First-principles data

Crystal; System; Method; Remark; Quadrupole coupling C_Q of ⁷¹Ga [MHz]
amorphous form of InGaZnO₄; "Ga atom (bonded to 4 O; 3.38 Å from the defect) at interstitial H (charge +1; as a hydroxyl; nearest metals Ga at 2.3 Å, Zn at 2.4 Å, Zn at 2.6 Å, In at 2.8 Å and In at 2.8 Å)"; HSE06 on r2SCAN geometries; "such values missed their lab check; a learned potential made the glass; includes a lasting rearrangement of the glass; the sign means little, as η is near 1"; -17.8